Calculated properties

| Crystal | Symmetry | System | Functional | Remark | Result | observed |
|---|---|---|---|---|---|---|
| Cd$_2$SrSb$_2$ | P$\bar{3}$m1, trigonal | - | MACE-MPA-0 (machine-learned potential) | - | elastic constant C$_{44}$ 11.07 GPa; Poisson's ratio (Hill) 0.334; polycrystalline longitudinal sound velocity 3.154 km/s; v$_t$ (polycrystal) 1.575 km/s; elastic Debye temperature θ$_D$ 166.8 K | - |
| InNi$_2$ScN | P4/mmm, tetragonal | - | PET-OMat-S (machine-learned potential) | - | elastic constant C$_{44}$ 42.45 GPa; Poisson's ratio (Hill) 0.320; polycrystalline longitudinal sound velocity 5.434 km/s; v$_t$ (polycrystal) 2.797 km/s; elastic Debye temperature θ$_D$ 389.0 K | - |
| InCuPtHf | F$\bar{4}$3m, cubic | - | DFT-PBEsol | - | elastic constant C$_{44}$ 81.77 GPa; Poisson's ratio (Hill) 0.388 | - |
| MoNb$_4$Si$_3$ | I4/mcm, tetragonal | - | SevenNet-l3i5 (machine-learned potential) | - | elastic constant C$_{44}$ 59.55 GPa; Poisson's ratio (Hill) 0.318; polycrystalline longitudinal sound velocity 6.377 km/s; v$_t$ (polycrystal) 3.294 km/s; elastic Debye temperature θ$_D$ 436.2 K | - |
| Sn$_6$AuNi | R$\bar{3}$, rhombohedral | - | SevenNet-0 (machine-learned potential) | - | elastic constant C$_{44}$ 6.77 GPa; Poisson's ratio (Hill) 0.448; polycrystalline longitudinal sound velocity 2.852 km/s; v$_t$ (polycrystal) 0.878 km/s; elastic Debye temperature θ$_D$ 102.1 K | - |
| Ge$_7$S$_2$Se$_2$Te$_3$ | R$\bar{3}$m, rhombohedral | - | MACE-MPA-0 (machine-learned potential) | - | elastic constant C$_{44}$ 48.56 GPa; Poisson's ratio (Hill) 0.277; polycrystalline longitudinal sound velocity 4.212 km/s; v$_t$ (polycrystal) 2.339 km/s; elastic Debye temperature θ$_D$ 270.0 K | - |
| CoPd3Pt3 | R3m | - | SevenNet-0 (machine-learned potential) | - | elastic constant C$_{44}$ 42.52 GPa; Poisson's ratio (Hill) 0.356; polycrystalline longitudinal sound velocity 4.095 km/s; v$_t$ (polycrystal) 1.937 km/s; elastic Debye temperature θ$_D$ 263.1 K | - |
| BaAuZn2Ga | I4mm | - | PET-OMat-S (machine-learned potential) | - | elastic constant C$_{44}$ 20.18 GPa; Poisson's ratio (Hill) 0.367; polycrystalline longitudinal sound velocity 2.938 km/s; v$_t$ (polycrystal) 1.347 km/s; elastic Debye temperature θ$_D$ 158.6 K | - |
| ordered Hg$_{0.25}$Mg$_{0.75}$S$_{0.75}$Te$_{0.25}$ | R3m, rhombohedral | keeping the HgCd$_3$S$_3$Te lattice | PET-OMat-S (machine-learned potential) | - | elastic constant C$_{44}$ 15.47 GPa; Poisson's ratio (Hill) 0.271; polycrystalline longitudinal sound velocity 3.840 km/s; v$_t$ (polycrystal) 2.151 km/s; elastic Debye temperature θ$_D$ 233.0 K | - |
| GeCO$_4$ | I$\bar{4}$, tetragonal | - | optB88-vdW | - | elastic constant C$_{44}$ 51.34 GPa; median photon energy hν for optical transitions 10.13 eV; Poisson's ratio (Hill) 0.264; polycrystalline longitudinal sound velocity 5.539 km/s; v$_t$ (polycrystal) 3.138 km/s; elastic Debye temperature θ$_D$ 465.2 K | - |
| Sc2Ti2Ir3 | R-3m | - | PET-MAD-S 1.6 (machine-learned potential) | - | elastic constant C$_{44}$ 77.50 GPa; Poisson's ratio (Hill) 0.298; polycrystalline longitudinal sound velocity 4.662 km/s; v$_t$ (polycrystal) 2.501 km/s; elastic Debye temperature θ$_D$ 320.1 K | - |
| NbSi$_7$C$_8$ | P3m1, trigonal | - | PET-OMat-S (machine-learned potential) | - | elastic constant C$_{44}$ 95.96 GPa; Poisson's ratio (Hill) 0.223; polycrystalline longitudinal sound velocity 10.27 km/s; v$_t$ (polycrystal) 6.128 km/s; elastic Debye temperature θ$_D$ 909.0 K | - |
| Zn$_6$IrEuBa | P3m1, trigonal | - | PET-OMat-S (machine-learned potential) | doubtful: it relaxed to a cell whose proportions differ from the given one's by over 8% | elastic constant C$_{44}$ 12.85 GPa; Poisson's ratio (Hill) 0.359; polycrystalline longitudinal sound velocity 2.811 km/s; v$_t$ (polycrystal) 1.319 km/s; elastic Debye temperature θ$_D$ 160.0 K | - |
| Ga$_3$OsMg$_2$ | R$\bar{3}$m, rhombohedral | - | SevenNet-l3i5 (machine-learned potential) | - | elastic constant C$_{44}$ 40.22 GPa; maximum zone-centre vibrational frequency of the computational cell 302.1 cm-1; Poisson's ratio (Hill) 0.378; polycrystalline longitudinal sound velocity 4.490 km/s; v$_t$ (polycrystal) 1.990 km/s; elastic Debye temperature θ$_D$ 261.1 K | - |
| V$_5$BaO$_8$ | P4/m, tetragonal | - | PET-MAD-S 1.6 (machine-learned potential) | - | elastic constant C$_{44}$ 95.00 GPa; Poisson's ratio (Hill) 0.266; polycrystalline longitudinal sound velocity 7.650 km/s; v$_t$ (polycrystal) 4.318 km/s; elastic Debye temperature θ$_D$ 647.0 K | - |
| mercury sulfide (HgS) | R3m, rhombohedral | - | PET-OMat-S (machine-learned potential) | - | elastic constant C$_{44}$ 14.01 GPa; Poisson's ratio (Hill) 0.350; polycrystalline longitudinal sound velocity 3.137 km/s; v$_t$ (polycrystal) 1.507 km/s; elastic Debye temperature θ$_D$ 168.2 K | HgS (cinnabar, P3121): longitudinal speed of sound 2.4 km/s, transverse speed of sound 1.27 km/s; HgS (phase not stated): Debye temperature 152 K (calorimetric, extrapolated to 0 K) |